Computed values

Task: estimate the r2SCAN+rVV10 result for ZrSn(BO3)2 (R-3, no. 148).
Answer: formation energy -2.66 eV/atom

Q: What does r2SCAN meta-GGA give for Ca2RuO4 (Pbam, no. 55)?
A: The net magnetic moment is 0.00 μB/atom.

Q: What does r2SCAN meta-GGA give for the (101) surface of Ca5CdWO6F6 (P1)?
A: The surface energy is 0.79 J/m2.

Task: estimate the HSE06 hybrid DFT result for LaYSiPoO4 (Pbcm).
Answer: calculated least direct gap 2.39 eV

Task: estimate the r2SCAN meta-GGA result for a (10-14)-oriented ZnWN2 surface (R3m, no. 160).
Answer: surface energy 2.23 J/m2

Task: estimate the r2SCAN meta-GGA result for a neutral Cd vacancy in ordered Mg0.5Cd0.5SnAs2 (I-4, no. 82).
Answer: change of the net moment by a vacancy 0.00 μB

Q: What does r2SCAN+rVV10 give for GdAg8Hg15BeB7Se32 (P2)?
A: The calculated band gap is 0.32 eV.

Q: What does r2SCAN+rVV10 give for Sc2Hf3N6 (R-3m, no. 166)?
A: The net magnetic moment is 0.00 μB/atom.

Task: estimate the r2SCAN meta-GGA result for a (20-21)-oriented YAgO2 surface (P6_3/mmc, no. 194) (remark: may be polar).
Answer: surface energy 1.04 J/m2

Q: What does r2SCAN meta-GGA give for Ti4MoC5 (R-3m, no. 166)?
A: The calculated band gap is 0.00 eV.

Q: What does r2SCAN meta-GGA give for Ba4TcO6 (R-3c, no. 167)?
A: The shear modulus is 41 GPa and the Young's modulus is 106 GPa.

Task: estimate the HSE06 hybrid DFT result for Zn16In2O19 (Immm, no. 71).
Answer: calculated least direct gap 2.31 eV

Task: estimate the r2SCAN+rVV10 result for RbAlTiO4 (P2_1/m, no. 11).
Answer: shear modulus 42 GPa and Young's modulus 110 GPa

Task: estimate the r2SCAN meta-GGA result for LiY4ZnSi2 (I4/mcm, no. 140).
Answer: formation energy -0.56 eV/atom

Task: estimate the r2SCAN meta-GGA result for Mg2Ir (I4/mmm, no. 139).
Answer: net magnetic moment 0.00 μB/atom

Task: estimate the HSE06+D3 result for a neutral Se vacancy in DyGeSe3 (R-3) (remark: 4f moments left out).
Answer: change of the net moment by a vacancy 0.00 μB

Task: estimate the r2SCAN meta-GGA result for Co2VSi (Fm-3m).
Answer: bulk modulus 242 GPa

Task: estimate the r2SCAN+U+rVV10 result for LuCuO3 (Cmcm) (remark: the magnetic order is undecided).
Answer: net magnetic moment 0.13 μB/atom

Q: What does r2SCAN+rVV10 give for Ba3In2Ge2Br2 (P6_3/mmc, no. 194)?
A: The net magnetic moment is 0.00 μB/atom.

Task: estimate the r2SCAN meta-GGA result for BaLu2Te4 (Pnma, no. 62).
Answer: calculated band gap 1.09 eV

Q: What does r2SCAN+U give for Cs3Mo2O8 (C2/c, no. 15)?
A: The density is 4.14 g/cm³ and the energy above competing phases is 78 meV/atom.

Task: estimate the r2SCAN meta-GGA result for the (332) surface of Zr2Ir (I4/mcm).
Answer: work function 3.84 eV

Task: estimate the an optimally tuned hybrid (PBE-based, with a spin-orbit correction) result for Ag3TaTe3Se (Pmn2_1, no. 31).
Answer: calculated excess of the least direct gap over the band gap, by the optimally tuned hybrid 0.16 eV

Task: estimate the r2SCAN meta-GGA result for Ta19O20 (Cmmm, no. 65).
Answer: elongation of the equilibrium shape 1.05, flatness of the equilibrium shape 2.6, mean surface energy of the equilibrium shape 1.20 J/m², formation energy of a 5 nm particle -2.048 eV per atom and sphericity of the equilibrium shape 0.74

Q: What does r2SCAN, against HSE06's band edges give for Cl replacing O in YSc2SbO7 (Cmcm, no. 63)?
A: The defect's donor level, below the conduction-band bottom is 1.64 eV, the defect's acceptor level, above the valence-band top is 3.70 eV and the defect's deepest level, from the nearer band edge is 1.64 eV.

Task: estimate the r2SCAN meta-GGA result for Co17Ni12 (I-43m, no. 217).
Answer: largest atomic moment 2.04 μB, magnetisation 1.48 T, size of the spin polarisation at Fermi level 71 % and lead of parallel spins over the best other order 33 meV per magnetic atom

Q: What does r2SCAN meta-GGA give for Nb24As17S10 (Cm)?
A: The net magnetic moment is 0.00 μB/atom.

Task: estimate the r2SCAN meta-GGA result for K12Cd6Te11 (P1, no. 1).
Answer: net magnetic moment 0.00 μB/atom

Task: estimate the r2SCAN meta-GGA result for a (113)-oriented ZrZn3Al4 surface (P4/mmm, no. 123).
Answer: work function 4.15 eV

Q: What does r2SCAN meta-GGA give for ThHfO4 (P-4m2)?
A: The net magnetic moment is 0.00 μB/atom.

Q: What does r2SCAN+rVV10 give for Al5AsP4 (Cmc21)?
A: The volume is 20.9 Å³/atom.

Q: What does r2SCAN meta-GGA give for a (001)-oriented La24OTe45I surface (Cm, no. 8)?
A: The adsorption energy of whole NH3 in r2SCAN is -1.09 eV.